{"compound": "PtSi3P2", "space_group": "P1", "system": "(014) facet, top layer Si0.5P0.5 (out of PtSi3P2), then PtSi3P2, from the bulk band edges", "method": "r2SCAN", "ionization potential [eV]": 5.51}
{"compound": "ordered Ba0.5Sr0.5O2", "space_group": "C2/m", "system": "(100) facet, top layer 2 O, then BaSr, from the bulk band edges", "method": "r2SCAN", "ionization potential [eV]": 4.83}
{"compound": "Li4GeO4", "space_group": "Cmcm", "system": "(111) surface, ending in O over Li and 2 Li, from the bulk band edges", "method": "HSE06", "ionization potential [eV]": 7.06}
{"compound": "As2SeS2", "space_group": "P21/c", "system": "(101) surface, ending in AsSeS over As2S2, from the bulk band edges", "method": "HSE06", "ionization potential [eV]": 6.21}
{"compound": "Ba8HfTi7O24", "space_group": "I4mm", "system": "(110) facet, top layer a half-occupied layer of O, then Ba4Ti4O4, from the bulk band edges", "method": "HSE06", "ionization potential [eV]": 5.98}
{"compound": "LiSrBS3", "space_group": "Pnma", "system": "(010) facet, top layer a half-occupied layer of Li, then S, from the bulk band edges", "method": "HSE06", "ionization potential [eV]": 6.03}
{"compound": "Mg2ZnSeS2", "space_group": "Cmc2_1", "system": "(110) facet, top layer MgZnSeS, then Mg2S2, from the bulk band edges", "method": "r2SCAN", "ionization potential [eV]": 6.61}
{"compound": "Co2(SeO3)F2", "space_group": "Pnma", "system": "(001) facet, top layer Se, then 2 O (out of O2F2), 2 F (out of O2F2), O and 4 Co, from the bulk band edges", "method": "HSE06", "ionization potential [eV]": 7.26}
{"compound": "ordered BaTe0.5Se2.5", "space_group": "Cm", "system": "(001) facet, top layer Se, then Ba, from the bulk band edges", "method": "r2SCAN+rVV10", "ionization potential [eV]": 4.43}
{"compound": "CuN3", "space_group": "I41/amd", "system": "(100) surface, ending in CuN3 over N, from the bulk band edges", "method": "r2SCAN+rVV10", "ionization potential [eV]": 4.52}
{"compound": "MnWO3", "space_group": "R-3", "system": "(0001) surface, ending in Mn over 3 O, from the bulk band edges", "method": "r2SCAN+U", "ionization potential [eV]": 3.58}
{"compound": "Ti3TaO8", "space_group": "P2", "system": "(001) facet, top layer 2 O, then Ti, Ti, 2 O, 2 O and Ta, from the bulk band edges", "method": "r2SCAN", "ionization potential [eV]": 4.30}
{"compound": "tribarium tungstate", "space_group": "R-3", "system": "(21-34) facet, top layer Ba, then Ba2O6, from the bulk band edges", "method": "r2SCAN", "ionization potential [eV]": 4.34}
{"compound": "HgP2", "space_group": "P6_3/mmc", "system": "(0001) facet, top layer P, then P, from the bulk band edges", "method": "r2SCAN+rVV10", "ionization potential [eV]": 5.06}
{"compound": "Cu2B2SeS3", "space_group": "C2", "system": "(30-1) facet, top layer S, then Cu, from the bulk band edges", "method": "HSE06", "ionization potential [eV]": 5.83}
{"compound": "barium nickel vanadate", "space_group": "R-3", "system": "(01-15) facet, top layer O, then 2 O, from the bulk band edges", "method": "HSE06", "ionization potential [eV]": 7.98}
{"compound": "Ba3ZnO4", "space_group": "R-3c", "system": "(10-11) facet, top layer a half-occupied layer of BaZnO, then Ba, from the bulk band edges", "method": "HSE06", "ionization potential [eV]": 4.02}
{"compound": "UO2Br", "space_group": "Cmcm", "system": "(010) facet, top layer Br, then UO, from the bulk band edges", "method": "r2SCAN+rVV10", "ionization potential [eV]": 6.77}
{"compound": "Ti2Pt2GaSb", "space_group": "I-42d", "system": "(101) surface, ending in TiSb over Pt and TiGa, from the bulk band edges", "method": "r2SCAN", "ionization potential [eV]": 4.55}
{"compound": "double perovskite Ca2InNbO6", "system": "(010) facet, top layer O, then O, from the bulk band edges", "method": "r2SCAN", "ionization potential [eV]": 7.36}
{"compound": "MgCdZn2Te4", "space_group": "I-42m", "system": "(110) facet, top layer Zn2Te2, then MgCdTe2, from the bulk band edges", "method": "HSE06", "ionization potential [eV]": 5.94}
{"compound": "Cd5ZnO6", "space_group": "C2/m", "system": "(131) surface, ending in Cd5ZnO6 over Cd5ZnO6, from the bulk band edges", "method": "HSE06", "ionization potential [eV]": 5.46}
{"compound": "Mn2Si(P2O7)2", "space_group": "C2/c", "system": "(001) facet, top layer O, then O and P, from the bulk band edges", "method": "HSE06", "ionization potential [eV]": 8.40}
{"compound": "Ba7Pd(BO3)6", "space_group": "R-3", "system": "(11-20) surface, ending in half a plane of Ba2O2 over Ba, from the bulk band edges", "method": "HSE06", "ionization potential [eV]": 4.64}
{"compound": "orthorhombic AGS", "system": "(110) facet, top layer AgS, then Ag, from the bulk band edges", "method": "r2SCAN", "ionization potential [eV]": 6.46}
{"compound": "caesium pentaborate", "space_group": "P2_1/c", "system": "(001) facet, top layer a half-occupied layer of O, then 2 O, a half-occupied layer of B, B, a half-occupied layer of B, a half-occupied layer of O and O, from the bulk band edges", "method": "r2SCAN", "ionization potential [eV]": 8.81}
{"compound": "Ca3Cu2Zn2As4", "space_group": "P-3m1", "system": "(10-11) facet, top layer Ca (out of CaAs), then Cu, As (out of CaAs) and As, from the bulk band edges", "method": "HSE06", "ionization potential [eV]": 2.37}
{"compound": "wurtz-stannite Cu2FeSiS4", "system": "(120) facet, top layer CuS, then FeS and CuS, from the bulk band edges", "method": "r2SCAN", "ionization potential [eV]": 5.10}
{"compound": "Sc6WO12", "space_group": "R-3", "system": "(10-11) facet, top layer 2 O, then Sc, from the bulk band edges", "method": "r2SCAN", "ionization potential [eV]": 7.18}
{"compound": "HfSnO4", "space_group": "Cmmm", "system": "(110) surface, ending in O over Sn, from the bulk band edges", "method": "HSE06", "ionization potential [eV]": 9.24}
{"compound": "AgPdAuF6", "space_group": "P42nm", "system": "(101) surface, ending in AgF over F, from the bulk band edges", "method": "r2SCAN", "ionization potential [eV]": 7.54}
{"compound": "Cu4Mo5O17", "space_group": "P-1", "system": "(001) surface, ending in Cu over O, half a plane of O and O, from the bulk band edges", "method": "HSE06", "ionization potential [eV]": 6.47}